Crystal, Space group, Functional, Remark, Highest phonon wavenumber at q = 0 (without LO–TO splitting) [1/cm]
NbWCr₂, "Fm-3m, cubic", MACE-MPA-0 (machine-learned potential), without LO-TO splitting, 291
Ti₃Ag, "Pm-3m, cubic", MACE-MPA-0 (machine-learned potential), without LO-TO splitting, 192